First-principles data

Formula  Space group  Case  Functional  Remark  Result
GaN(0001), with OH on three in four of the top Ga atoms and H2O on the rest  -  surface O atom (bonded to H, and to Si of the adsorbate; accepting 2 H bonds from O, donating an H bond to O; 1.4 Å above the adsorbate-free surface's top heavy atom) beside reacted SiMe3Cl (split into C3H10OSi (with OH from the slab, with no bond to the surface) and Cl (on Ga)), coverage 0.95 per nm²  r2SCAN on r2SCAN+rVV10 geometries  the slab has an unscreened polarization field; the surface is metastable, as it has a lower form; other products may be lower  ground-state Bader charge of O -1.50 e; Q_Bader of O (final state, incl. core-hole charge) -0.88 e
diffusion of the O self-interstitial along the (01-12) twin boundary in corundum Al2O3  -  Q = -2  PBEsol  the same calculation in r2SCAN missed its lab check; no finite-size charge correction  migration energy barrier in the [2-1-10] direction 0.97 eV; migration energy barrier in the [01-1-1] direction 0.44 eV; minimum migration barrier over directions, relative to the bulk value -0.07 eV
the reaction CHCHCHCHCHCCHCH* → CHCHCCHCH* + CHCHCH* on Al/Cu-terminated η2-CuAl(001) (axes b < c < a)  -  -  optB88-vdW//rev-vdW-DF2  not checked against measurements  reaction energy for separately adsorbed reactants and products -0.22 eV
the reaction Cu(iPr-amd)* + H* → Cu* + HiPr-amd* on Al/Cu-terminated θ-CuAl2(101)  -  HiPr-amd: N,N'-diisopropylacetamidine, iPr-amd: N,N'-diisopropylacetamidinate  r2SCAN+rVV10//rev-vdW-DF2  this method puts whole depositions too far uphill  reaction energy for separately adsorbed reactants and products 0.53 eV
amorphous In-Ga-Zn oxide (In:Ga:Zn = 5:1:6)  -  O vacancy (charge +2)  r²SCAN  not checked against measurements; a learned potential made the glass; with the core hole its sign may differ; some sites aren't minima in HSE06; some sites include a lasting rearrangement of the glass  scatter (1σ) of the initial-state O 1s binding-energy shift among 28 sites, each averaged over the O within 4 Å of the defect, relative to the same atoms without it 0.15 eV
amorphous Ga-Zn oxide (Ga:Zn = 5:1)  -  O atom (neighbours Ga at 1.84 Å (which has 4 O), Ga at 1.89 Å (4 O), Ga at 1.96 Å (4 O); 1.68 Å from the defect) at an O vacancy holding two H (charge 0; as two H on metals; the missing O was bonded to 3 Ga; nearest metals Ga at 1.7 Å, Ga at 1.9 Å, Ga at 2.0 Å, Ga at 3.2 Å and Zn at 3.2 Å)  LAK ΔSCF on r2SCAN geometries  not checked against measurements; a learned potential made the glass; includes a lasting rearrangement of the glass  O 1s core-level shift (CLS) from the mean O binding energy in the pristine film 1.05 eV
monoclinic indium gallium zinc oxide  P2/m  defect pair of an oxygen self-interstitial and an oxygen self-interstitial, cation-ordered cell, M = 0 μB at charge +2, M = 1 μB at charge +1, metastable structure in charge state +2  r²SCAN  a lower electronic state was found; one charge is never the lowest (negative U); the pair isn't bound at some charges; one charge would lose its carrier to a band; this method missed its lab check  charge-state transition level (+2/+1) referenced to the VBM -0.54 eV; charge-state transition level (+2/+1) under the CBM 2.33 eV
monoclinic ZrO2  P21/c  Y on Zr's site next to a vacancy of O, in its lowest form at each charge  HSE06  the supercell may bias an open shell's anisotropy; not checked against measurements  biaxial strain coefficient of the formation energy, (001) plane, tensile strain positive, charge state q = 0 -50 meV/%; slope of defect formation energy vs. axial tensile strain, uniaxial stress in the [100] direction, q = 0 -28 meV/%
fluorinated β-Ga2O3(010), with 11.6 F per nm²  -  ligand transfer F* + SiF3Cl → Cl* + SiF4, which hands Cl to a top Ga atom (originally bonded to 3 F and 2 O), 1.37 nm² cell  r2SCAN+rVV10  not checked against measurements; the surface is metastable, as it has a lower form  binding energy of the reactant on the surface before reaction (negative if bound) -0.94 eV; final-state energy before desorption, relative to the separated reactants -0.68 eV
surface step Al(N(CH3)2)(EtCp)* → Al(N(CH3)2)* + EtCp* on the Al/Co-terminated CoAl(110) surface  -  -  harmonic transition-state theory on rev-vdW-DF2  this method missed its lab check on barriers; an adsorbate's ring lies on the surface, and has nearly left its metal; the program warned about an electronic state  200 °C forward rate constant, log10(k/s⁻¹) 9.4; 300 °C forward rate constant, log10(k/s⁻¹) 10.2; 400 °C forward rate constant, log10(k/s⁻¹) 10.8
an extra Ge atom in amorphous Ru37Ta37N26  -  relaxed from the largest voids, mean over sites  r²SCAN  a learned potential made the glass  q_Bader(Ge) at the energy minimum -0.45 e; volume assigned to germanium at rest by Bader partitioning of the charge density 17.0 Å3; magnetic moment on Ge at its relaxed site 0 μB; shortest Ge–X distance (X = any atom), relaxed geometry 2.46 Å
gas-phase reaction AlCl2F + HF → AlClF2 + HCl  -  -  PW6B95-D3(BJ)//ωB97X-D3(BJ)  -  reaction enthalpy ΔHr (298 K) -23.8 kJ/mol
complex of MoHF5 with GeH3F formed when MoF6 and GeH4 exchange ligands in the gas phase  -  multiplicity: singlet  r2SCAN-D4//ωB97X-D3(BJ)  not checked against measurements  H − H(separated reactants) at 298 K 50.1 kJ/mol
α-cristobalite SiO2(101) slab bearing 4.9 single silanols (≡Si-OH) per square nanometer of surface  -  band of the bend of OH bonded to Si (mixed with the Si-O stretch of OH bonded to Si; motion of the slab's own bonds; 3 modes per cell) at the reacting site after the step Ga-O-H* + HfCl4 → Ga-O-HfCl3* + HCl (earlier: GaMe3 binds at O-H and loses Me as CH4, then H2O replaces the grafted group's Me with OH, releasing CH4 (twice)), 1.6 nm² surface cell  rev-vdW-DF2  not checked against measurements; the product may have lower forms  IIR per cell (E ⊥ surface) 180 km/mol
the reaction SiCl4* → SiCl3* + Cl* on Si-terminated C54-TiSi2(111) precovered with 1.7 C6H6 per nm²  -  1.82 nm² cell  rev-vdW-DF2  this method missed its lab check on clean surfaces' barriers; the clean surface's cell may differ in width  ΔETS relative to the clean surface (gas-phase reference for both) -0.20 eV
diffusion of the pair of substitutional Cl and a vacancy on Co sites along the coincidence interface of Si-terminated CoSi2(111) with β-Si3N4(0001)  -  4:1 surface unit cells, twist angle 0°, in-plane strain in Si3N4 of -1.2% and -1.2%  PBEsol  the same calculation in r2SCAN missed its lab check; an idealized interface; depends on the coverage, as the cell is narrow  migration energy barrier in the [-101] direction 2.55 eV; migration energy barrier in the [1-21] direction 2.55 eV
Si-O bond cleavage in SiF3-OH by H3PO4 in aqueous solution  -  1 M etchant, 3 more waters treated explicitly, associative channel  PBE0-D3(BJ)/SMD//B3LYP-D4  this method missed its lab check; no saddle was found, so a constrained structure stands in for it  ΔG‡ for Si-O bond cleavage via TS3 measured from the separated reactants at 25 °C 38.0 kJ/mol
clean nickel (111) surface  -  ordered monolayer of the carboxylic acid C3H6O2 (R-COOH → RCOO* + ½ H2, R = ethyl), grafting density 5.5 molecules/nm², 2 per simulation cell  r2SCAN+rVV10 on rev-vdW-DF2 geometries  this kind of calculation missed its lab check; such changes were mostly too negative  change in work function after coating (Δφ) -1.35 eV
Ge(100)-p(2×2) + 6.3 I/nm², adsorbed on the bare buckled-dimer surface  -  1.28 nm² supercell  HSE06//r2SCAN+rVV10  r2SCAN+rVV10 missed its lab check on level shifts  valence band maximum of the slab's upper half relative to vacuum -5.78 eV; vacuum-referenced CBM projected on the upper half of the slab -4.23 eV
Si vacancy near the SiO2 interface with fully relaxed (001)-oriented Si0.25Ge0.75  -  distance into Si0.25Ge0.75 from interface 1: 8.0 Å, first coordination shell of 3 Ge and 1 Si  r²SCAN  one site in one model; one charge is only metastable; includes a wider rearrangement of the stack; not converged with the cell's size; the same calculation in HSE06 missed its lab check  thermodynamic charge transition level ε(-2/-3) referenced to the Si0.25Ge0.75 valence band maximum 0.63 eV; thermodynamic charge transition level ε(-3/-4) referenced to the Si0.25Ge0.75 valence band maximum 0.94 eV
cubic cobalt metal  Fm-3m  kink in a step parallel to the [011] direction on the (100) facet, kinked (11 -2 1) surface without reconstruction, kink separation 7.3 Å, terraces of width 9.0 Å, 11-coordinate cobalt atom counting bonds up to 2.94 Å  PBEsol  -  outward relaxation perpendicular to the vicinal surface relative to the bulk-terminated position 0.03 Å; mean bond strain with respect to the bulk crystal -0.6 %; centre of the occupied d band (εd − EF) -2.30 eV; magnetic moment on the atom 1.65 μB
surface-hydroxylated m-HfO2(-111) (2.3 OH_t and 2.3 OH_br per nm²)  -  C atom (in C8H20N2OTa; bonded to 2 H, N and C; one of 2 alike) of the adsorbed product of the step O-Ta(NtBu)(NEt2)2* + H2O → O-Ta(NtBu)(NEt2)(OH)* + HNEt2 (earlier: Ta(NtBu)(NEt2)3 binds at O-H and loses NEt2 as HNEt2), adsorbed at an areal density of 0.76/nm²  r2SCAN ΔSCF on r2SCAN+rVV10 geometries  not checked against measurements; the product may have lower forms  core-level C 1s binding-energy shift (relative to C bonded to 2 H, N and C in gaseous Ta(NtBu)(NEt2)3, a mean over 6 such atoms) 0.16 eV; initial-state part of the C 1s shift (relative to C bonded to 2 H, N and C in gaseous Ta(NtBu)(NEt2)3, a mean over 6 such atoms) 0.87 eV; final-state (screening) part of the C 1s shift (relative to C bonded to 2 H, N and C in gaseous Ta(NtBu)(NEt2)3, a mean over 6 such atoms) -0.71 eV
(La, Li) co-doped SrHfO3 perovskite (1 La and 1 Li on Sr sites per 8 f.u.)  -  cell relaxed to zero stress, most favorable configuration found, in space group Pm, pseudocubic coordinate system with a ≤ b ≤ c  r2SCAN+rVV10  not checked against measurements  lattice parameter a 4.058 Å; b lattice parameter 4.062 Å; c-axis length 4.063 Å; V per formula unit 66.97 Å3; average M–X–M angle between connected octahedra 155.0 °; max(abs(α − 90°), abs(β − 90°), abs(γ − 90°)) 0.6 °
zinc blende Ge0.5Si0.5  -  tungsten at the silicon position, ordered configuration, -1 charge state, spin moment 1 μB  r²SCAN  the force constants are rough; sensitive to a small gap between the defect's levels  on-site force constant of W along the softest direction 17.5 eV/Å²; W self-force constant in the principal direction of intermediate stiffness 18.5 eV/Å²; largest eigenvalue of the on-site force-constant matrix of W 18.5 eV/Å²
a Ge vacancy near the interface of HfO2 on Ge(001)  -  3.2 Å into the Ge from interface 1, the upper (001) face of Ge against HfO2, at a site bonded to 4 Ge, Fermi level at the VBM of Ge, against Ge  r²SCAN  one site in one model; includes a wider rearrangement of the stack; an unsure charge correction; not checked against measurements  formation energy, charge state +4 0.77 eV; formation energy, charge state +3 0.48 eV; formation energy, charge state +2 0.34 eV; formation energy, charge state +1 0.76 eV
gas-phase reaction Ta(CH3O)3Cl2 + CH3OH → Ta(CH3O)4Cl + HCl  -  -  ωB97M-V//ωB97X-D3(BJ)  this method missed its lab check on transition metals' reaction enthalpies  reaction enthalpy ΔHr (298 K) 6.3 kJ/mol; ΔG_rxn (100 °C, 1 bar) 12.9 kJ/mol; ΔG_rxn (200 °C, 1 bar) 14.8 kJ/mol; ΔG_rxn (300 °C, 1 bar) 16.7 kJ/mol; ΔG_rxn (400 °C, 1 bar) 18.4 kJ/mol
amorphous InZnO_x (In/Zn = 5/1)  -  O atom (bonded to 4 In at 2.13 to 2.23 Å) (the higher in coupling of 2 such), defect-free, melt-quenched sample 3  r²SCAN  such values missed their lab check; a learned potential made the glass  ¹⁷O quadrupole coupling constant (C_Q) 2.23 MHz; quadrupole asymmetry parameter η 0.65
clean Si(001)-(2×1) surface  -  band of the symmetric Ge-H stretch of GeH2 bonded to two Ge (one mode per cell) at the reacting site after the step Ge2H6(g) → Ge2H5* + H* (at neighbouring atoms of two dimers in one row (bare Si and bare Ge)), 2.4 nm² surface cell  r2SCAN+rVV10  the product may have lower forms  harmonic frequency ω 2120 cm⁻¹; anharmonic wavenumber ν̃_anh (Morse approximation) 2042 cm⁻¹; harmonic wavenumber ν̃ of the deuterated analogue (D instead of H) 1506 cm⁻¹
amorphous Ga-Zn oxide (Ga:Zn = 1:2)  -  O atom (bonded to 1 Ga and 3 Zn; 2.88 Å from the defect) at interstitial H (charge -1; as H on metal; nearest metals Zn at 1.6 Å, Zn at 1.7 Å, Ga at 2.5 Å, Zn at 2.9 Å and Zn at 2.9 Å)  LAK on r2SCAN geometries  such values missed their lab check; a learned potential made the glass; usually not the lowest form at this charge; includes a lasting rearrangement of the glass  ¹⁷O quadrupole coupling constant (C_Q) -2.64 MHz
slab model of the tetragonal HfO2 (101) surface (P42/nmc, free-standing, 6 cation layers)  -  indices referred to a 3.6 × 3.6 × 5.2 Å cell, clean surfaces, 1 Ca substituting for Hf and 1 O vacancy per 45 Å² surface cell, dopants in the second cation layer from the surface  r2SCAN+rVV10  not checked against measurements; the doped film is only metastable  average bond-vector distortion on doping, cation layer 1 counted from the dopant side 0.52 Å; average bond-vector distortion on doping, cation layer 2 counted from the dopant side 0.37 Å; average bond-vector distortion on doping, cation layer 3 counted from the dopant side 0.15 Å; average bond-vector distortion on doping, cation layer 4 counted from the dopant side 0.05 Å; average bond-vector distortion on doping, cation layer 5 counted from the dopant side 0.02 Å; average bond-vector distortion on doping, cation layer 6 counted from the dopant side 0.01 Å
bare AlN(10-10) surface  -  C atom (bonded to H and 2 C; 3.5 Å above the adsorbate-free surface's top heavy atom) of adsorbed Pt(MeCp)Me3 (with a ligand detached from its metal), adsorbed at an areal density of 1.08/nm²  HSE06 ΔSCF on r2SCAN+rVV10 geometries  not checked against measurements; partly dissociated, with a bond stretched by over 18%  core-level C 1s binding-energy shift (relative to C bonded to H, 2 C and Pt in gaseous Pt(MeCp)Me3, 1.43, 1.43 and 2.33 Å from its heavy neighbours) -1.00 eV
bilayer heterojunction with a PtSe2 top layer and a polar CuBiP2Se6 bottom layer  -  √3×√3 on 1×1, rotated 30°, polar layer strained to match, dipole switched from pointing away from PtSe2 to pointing toward it  optB86b-vdW  not checked against measurements; sensitive to the choice of valence shells  energy change ΔE -0.35 meV/Å^2